Task: estimate the LDA on r²SCAN+rVV10 geometries result for an unsupported 6-cation-layer ZrO2 (-111) slab cleaved from the monoclinic P21/c phase (bare, doped with 1 Hf for Zr per 44 Å² cell, dopants in the outermost cation layer) (remark: not checked against measurements).
Answer: solution energy (taking up monoclinic HfO2 and giving off monoclinic ZrO2) 0.078 eV per Hf and doping-induced shift of the dopant-side vacuum level relative to the far-side vacuum level 0.05 eV